Simulation summary

DFT-PBEsol predicts that spinel Ga2ZnO4 [No. 227] (+1% uniaxial strain parallel to [111]) has a lattice constant a of 8.360 Å, a mass density of 6.112 g/cm³, a nearest-neighbor distance averaged over all atoms of 1.981 Å, a min. O–1NN distance of 1.972 Å, a maximum first-shell bond length around oxygen of 2.001 Å and a strain averaged over the two transverse directions of -0.238 %. In the lab, unstrained Ga2ZnO4 (Fd-3m) shows a density of 6.1544 g/cm³. In the lab, unstrained Ga2ZnO4 (H1_1 (spinel type), Fd-3m) shows a = 8.34 Å (diffraction).
optB88-vdW predicts that Mn3Co3Ni2N2 [P4mm] has a net spin moment of 1.09 Bohr magnetons per atom.
SevenNet-0 (machine-learned potential) gives Mo7VN8 [No. 156] a polycrystalline shear modulus in the Voigt-Reuss-Hill approximation of 128.5 GPa, a Young's modulus (Voigt–Reuss–Hill average) of 343.4 GPa, a C11 of 484.7 GPa, a C12 of 270.5 GPa, a C13 of 246.5 GPa and a C33 of 672.0 GPa.
DFT-PBEsol gives ordered Sn0.5Si0.5O2 [No. 65] an effective mass of electrons of 0.27 m_e.